| crystal | system | method | S height change z(8.45 fs) − z(0) [Å] | S height change z(18.21 fs) − z(0) [Å] | S height change z(30.67 fs) − z(0) [Å] | S height change z(44.03 fs) − z(0) [Å] | S height change z(68.84 fs) − z(0) [Å] | S height change z(98.54 fs) − z(0) [Å] |
|---|---|---|---|---|---|---|---|---|
| initially clean Cu(111) surface with S at a coverage of 9.1 × 10¹⁴ cm⁻² | recoil ejection of S from the surface, individual trajectory of sulfur recoiling perpendicularly outward from the very top of the slab, initial kinetic energy 6.884 eV, 3 S–Cu bonds to the surface, 0 K, 0.66 nm² cell | r2SCAN molecular dynamics | 0.53 | 1.06 | 1.58 | 2.00 | 2.56 | 3.03 |